Computed values

Formula; Case; Method; Remark; Elastic constant C44 [GPa]; Elastic constant C55 [GPa]; Elastic constant C66 [GPa]
orthorhombic Pca2_1 Hf0.5Zr0.5O2 with Y and Ge on 12.5% and 6.25% of the cation sites and compensating V_O on 3.12% of the O sites; stress-free, one Hf13Zr13Y4Ge2O62 SQS, monodomain, 1 = long axis, 3 = polarization direction with fluorite as the nonpolar reference; r2SCAN; not checked against measurements; 62; 61; 92
polar orthorhombic (Pca21) HfO2 with Zr on 50% of the cation sites, with the dopants filling adjacent cation planes in turn, normal to the polar phase's c axis; stress-free, Hf16Zr16O64 cell, single domain, axis 1 the long one and 3 along the polarization as counted from fluorite; r2SCAN; not checked against measurements; 92; 89; 130
ZrO2 (polar orthorhombic Pca2₁) doped with La on 6.25% of the cation sublattice and charge-balanced by vacancies on 1.56% of O sites; one Zr30La2O63 quasi-random supercell as a single-domain (111) film, equibiaxial strain of 0%, Voigt axes set with 1 on the long axis and 3 on the polarization vector counted from the fluorite structure; r2SCAN; not checked against measurements; 80; 70; 102
Pca21-phase Hf0.5Zr0.5O2 with germanium on 3.12% of its cation sites and charge-uncompensated vacancies on 3.12% of its O sites; stress-free, one Zr16Hf15GeO62 SQS, monodomain, 1 = long axis, 3 = polarization direction with fluorite as the nonpolar reference; LDA; not checked against measurements; 85; 89; 121